Crystal & System & Method & Remark & Result \\
\hline
clean GaN(11-20) surface & reaction AlCH3(g) → AlCH3* (adsorption of a growth species), 1.14 nm² cell & r2SCAN+rVV10 & charges from the smooth valence density & Bader charge of the adsorbed Al atom 1.48 e; Bader charge of the adsorbed C atom -0.81 e \\
α-quartz SiO$_{2}$ & Ga$_\text{Si}$, net spin 1 μB at charge 0 and 0 μB at charge -1 & DD-r2SCAN & such values missed their lab check & spectral width of the emission at T = 0 K (e⁻ capture, initial q = 0) 0.75 eV; luminescence band width at 0 K for capture of a hole by the defect with charge -1 0.67 eV \\